Calculated properties

## hexagonal TiB<sub>2</sub>, Bi<sub>Ti</sub> center, 1 in 8
optB88-vdW results
remark: doubtful: it includes the strain energy of another functional's geometry
ΔE<sub>sub</sub>: 10.18 eV